monoclinic YSc3O6 (P21/m, no. 11), p-type transport; HSE06 + SOC; Seebeck coefficient (1e+18 cm⁻³ doping, 900 K): 685 μV K⁻¹; Seebeck coefficient (1e+19 cm⁻³ doping, 900 K): 487 μV K⁻¹; Seebeck coefficient (1e+20 cm⁻³ doping, 900 K): 290 μV K⁻¹; Seebeck coefficient (1e+21 cm⁻³ doping, 900 K): 104 μV K⁻¹
rhombohedral BaNiMo2O8 (R-3, no. 148); r2SCAN+U (remark: without LO-TO splitting); maximum zone-center phonon frequency (no LO-TO splitting): 907 cm-1
BaAg2GaF8 (P-1); DFT-r2SCAN (remark: without LO-TO splitting); maximum zone-center phonon frequency (no LO-TO splitting): 535 cm-1
monoclinic IrAsS4 (C2/m, no. 12), at 300 K; r2SCAN+rVV10; frequency at which the normalised accumulated lattice thermal conductivity for 100 nm crystallites reaches 50%: 92 cm-1; frequency at which the normalised accumulated lattice thermal conductivity for 100 nm crystallites reaches 90%: 199 cm-1
tetragonal DyBi2O4Cl (P4/mmm, no. 123); DFT-r2SCAN; mean LO phonon frequency ωLO: 47 meV
Mo3Se2S4 (P3m1); r2SCAN+rVV10; formation energy per atom: -0.9 eV per atom
monoclinic Mg2BN2Br (C2/c, no. 15), at 300 K; DFT-r2SCAN; lattice thermal conductivity κL of an individual 100 nm crystallite along the a axis: 3.8 W m-1 K-1; b-axis lattice thermal conductivity of a single 100 nm grain: 3.5 W m-1 K-1; lattice thermal conductivity along the c axis within a single 100 nm grain: 3.2 W m-1 K-1
BaCu2CoSe4 (Ama2), at 300 K; DFT-r2SCAN; cubic anharmonic force as a percentage of the harmonic force at classical thermal displacements: 26; Γ_4ph as a percentage of Γ_total for heat-carrying phonons: 8; wave-like tunneling share of κL in percent: 11
rhombohedral CaBiO3 (R3, no. 146); DFT-r2SCAN; C15: 8.1 GPa
antifluorite dirhodium phosphide; DFT-r2SCAN; average linear thermal expansivity at T = 300 K: 7.7 10⁻⁶/K; mean αL (300–1000 K): 8.4 10⁻⁶/K; direction-averaged linear thermal expansivity at 300 K from a full quasi-harmonic calculation: 8.0 10⁻⁶/K; thermodynamic Gruneisen parameter (300 K): 2.08; isochoric temperature derivative of pressure at 300 K: 5.6 MPa/K; ZPE-induced relative change in equilibrium volume: 0.44 % of volume
rhombohedral In7Te10 (R32, no. 155); r2SCAN+rVV10 and r2SCAN; C11: 33.0 GPa; C12: 11.1 GPa; C13: 12.1 GPa; C33: 46.9 GPa; C44: 12.3 GPa; C14: -1.4 GPa
monoclinic Mg2Nb2O7 (C2/m, no. 12); DFT-r2SCAN; cell volume per atom: 13 Å³ per atom
monoclinic Ti3SnO8 (P2, no. 3); DFT-r2SCAN; C46: -6.1 GPa
hexagonal La3AgSnS7 (P63, no. 173); DFT-r2SCAN (remark: signs depend on the cell's orientation); ionic contribution to the clamped EO tensor element r13: 1.14 pm/V; ionic contribution to the clamped EO tensor element r51: 0.07 pm/V; ionic contribution to the clamped EO tensor element r33: -0.77 pm/V; ionic contribution to the clamped EO tensor element r41: 0.08 pm/V
monoclinic Cd2Sn2AsP3 (C2, no. 5); r2SCAN+rVV10 and r2SCAN (remark: signs depend on the cell's orientation); piezoelectric coefficient d34: -1.6 pC/N; piezoelectric coefficient d36: -1.8 pC/N
monoclinic NaSmCoWO6 (P21, no. 4), at 600 K; r2SCAN+U; κ_lat (a axis): 2.2 W m-1 K-1; b-axis lattice thermal conductivity: 2.3 W m-1 K-1; c-axis phonon thermal conductivity kph: 1.9 W m-1 K-1
HoOCl (P4/nmm), holes; DFT-HSE06; Seebeck coefficient (1e+18 cm⁻³ doping, 600 K): 788 μV K⁻¹; Seebeck coefficient (1e+19 cm⁻³ doping, 600 K): 590 μV K⁻¹; Seebeck coefficient (1e+20 cm⁻³ doping, 600 K): 394 μV K⁻¹; Seebeck coefficient (1e+21 cm⁻³ doping, 600 K): 212 μV K⁻¹
monoclinic AgInTeS (Cc, no. 9), electrons in the conduction band; HSE06 + SOC; max. power factor/τ (T = 300 K): 1.4 ×10¹⁰ W/(m K² s); max. power factor/τ (T = 600 K): 3.7 ×10¹⁰ W/(m K² s); max. power factor/τ (T = 900 K): 6.6 ×10¹⁰ W/(m K² s)
monoclinic Cu2HgSiSeS3 (Cm, no. 8), p-type transport; HSE06 + SOC; Seebeck coefficient (1e+18 cm⁻³ doping, 300 K): 503 μV K⁻¹; Seebeck coefficient (1e+19 cm⁻³ doping, 300 K): 310 μV K⁻¹; Seebeck coefficient (1e+20 cm⁻³ doping, 300 K): 162 μV K⁻¹; Seebeck coefficient (1e+21 cm⁻³ doping, 300 K): 90 μV K⁻¹
monoclinic Na2BeGeO4 (P21/c, no. 14), at 300 K; DFT-r2SCAN; frequency at which the normalised accumulated lattice thermal conductivity for 100 nm crystallites reaches 50%: 78 cm-1; frequency at which the normalised accumulated lattice thermal conductivity for 100 nm crystallites reaches 90%: 238 cm-1
Ba2Nd2Cu2Ti2O11 (P4/mmm); DFT-HSE06; ε_inf: 4.98; RI: 2.23; linear birefringence: 0.121; R (below Eg): 0.145; high-frequency polarizability α∞: 32.9 Å³ per formula unit
KNa2CuO2 (I4mm); DFT-r2SCAN; potassium phonon band centre: 108 cm-1; sodium phonon band centre: 202 cm-1; copper phonon band centre: 177 cm-1; oxygen phonon band centre: 351 cm-1
tetragonal Ca4Ti3O10 (I4/mmm, no. 139); DFT-r2SCAN; E_hull: 51 meV atom⁻¹; cohesive energy of the solid: 6.36 eV per atom; crystal density: 3.83 g cm⁻³
monoclinic La3AlCrS7 (P21, no. 4), at 600 K; DFT-r2SCAN; median free path of the heat carriers: 14 nm; thermal-conductivity-weighted median phonon group velocity: 2.5 km/s; median phonon scattering time for heat-carrying modes: 5.3 ps